Calculated properties

Lu3C2 [P-3m1] was studied in r²SCAN, where its mass per unit volume equals 9.609 g/cm^3, its average nearest-neighbor distance equals 2.353 angstrom, its lattice parameter a equals 3.513 angstrom, its c equals 8.873 angstrom and its mean distance between the Lu site and its first-shell neighbors equals 2.424 angstrom.
Mn2N (dimanganese nitride) [P6_3/mmc] (biaxially strained by +2.4% in the (0001) plane) was studied in MACE-MPA-0 (machine-learned potential), where its energy difference ΔE with respect to the unstrained lattice equals 10.99 meV/atom and its direction-averaged in-plane stress σip (positive for tension) equals 7.787 GPa.
Al3NP2 [Imm2] (at a pressure of 20 GPa) was studied in HSE06, where its largest N–ligand distance in the first coordination shell equals 1.919 angstrom and its dilatation ΔV/V equals -12.55 %.
Within MACE-MPA-0 (machine-learned potential), CoPdNi2N [P4/mmm] is found to have a Hill shear modulus of 76.37 GPa, an E_VRH of 202.9 GPa, an elastic constant C11 of 307.5 GPa, an elastic constant C12 of 135.4 GPa, an elastic constant C13 of 148.8 GPa and an elastic constant C33 of 292.5 GPa.
Within r²SCAN, chalcopyrite zinc silicon nitride (biaxially strained by +2% in the (110) plane) is found to have an energy difference ΔE with respect to the unstrained lattice of 11.30 meV/atom and a direction-averaged in-plane stress σip (positive for tension) of 8.653 GPa.
Sr2SeF2 [I4/mmm] was studied in r²SCAN (remark: without LO-TO splitting), where its maximum zone-center phonon frequency (no LO-TO splitting) equals 320 cm-1.
Within HSE06, Ca6ZrSe8 [Fm-3m] (+2.4% equibiaxial strain in (111), other strain components zero) is found to have a theoretical smallest direct gap of 2.577 eV.
BeSnPAs [I2_12_12_1] was studied in TPSS (remark: doubtful: it includes the strain energy of another functional's geometry), where its ΔHf equals -0.21 eV per atom.
full-Heusler HfCo2Ga (-3% uniaxial deformation along [111], cell otherwise fixed) was studied in MACE-MPA-0 (machine-learned potential), where its energy difference ΔE with respect to the unstrained lattice equals 14.86 meV/atom and its applied uniaxial stress (σ > 0 for tension) equals -12.43 GPa.
Within TM, Y2Ga2Se [R-3m] is found to have a ΔHf of -1.26 eV per atom.
2H-zinc monoselenide was studied in mBJ, where its theoretical band gap equals 2.92 eV. Experimentally, it has a band gap of 2.83 eV (wurtzite).
Within LDA, MgCd3SeTeS2 [Amm2] is found to have an atomic volume of 26.3 Å3/atom.